First-principles data

Within ωB97M-V//r²SCAN+rVV10, the reaction Zn(PMe3)* + 2 Cl* → Zn vacancy + ZnCl2(PMe3)(g) at a top Zn atom (originally bonded to 4 Cl) on δ-ZnCl2(100) surface (1.82 nm² cell) (remark: not checked against measurements) is found to have a desorption energy of the etch product of 2.55 eV.
Within rev-vdW-DF2//r²SCAN+rVV10, the reaction Ga(hfac)3* → Ga vacancy + Ga(hfac)3(g) at a top Ga atom (originally bonded to 5 F) on GaF3(01-12) at its fivefold site (2.01 nm² cell) (remark: not checked against measurements; a state may be metastable; crowded by its periodic images) is found to have a desorption energy of the etch product of 1.49 eV.